Calculated properties

Calculations on the reaction Al(CH3)3(g) → Al(CH3)2* + CH3* (dissociative adsorption) at two neighbouring rebonded atoms at a step's foot (bare Si and bare Si) on otherwise H-terminated Si(001)-(2×1) with rebonded SB steps (4.73 nm² supercell) with r2SCAN+rVV10 yield a zero-point energy correction to the adsorption energy before reaction of 0.01 eV and a zero-point correction to ΔE_rxn, from the separated reactants to the product of 0.09 eV.
With r2SCAN+rVV10, we obtain for the reaction O-MoCl2(OH)2* + H2O → O-MoCl(OH)3* + HCl (co-reactant's ligand exchange; following O-H* + MoCl5 → O-MoCl4* + HCl and then O-MoCl4* + H2O → O-MoCl3(OH)* + HCl and then O-MoCl3(OH)* + H2O → O-MoCl2(OH)2* + HCl; the grafted Mo is bonded to one O of the surface) on OH-terminated α-cristobalite SiO2(101), 4.9 single SiOH/nm² (1.63 nm² supercell) a zero-point energy correction to the adsorption energy before reaction of 0.12 eV.